First-principles data

compound  method  total energy change from the initial state [eV]
Si: the Si(001) surface with 1 F, 1 Ge and 1 H added, and 1 Si removed, structure 1ad5b3  Ours   (PBEsol)  -0.34
HfO2: monoclinic HfO2 with 2 C and 2 F added, and 2 O removed, structure e22af7  Ours   (PBEsol)  -0.53
SiO2: α-quartz with 2 N, 1 P and 1 H added, and 1 O and 1 Si removed, in charge state +1, structure 99fa56  Ours   (PBEsol)  -1.58
TiN: the TiN(001) surface with 3 Al added and 1 N removed, structure 6789f5  Ours   (PBEsol)  0.00